Si, (Sn<sub>Si</sub>–V<sub>Si</sub>) defect complex, paramagnetic S = 1/2 center, net charge -1, roughly C2h geometry | PBEsol on HSE06 geometries (remark: sensitive to the k-mesh) | net spin on all the Si atoms 0.98 electrons | net spin on all the Sn atoms 0.02 electrons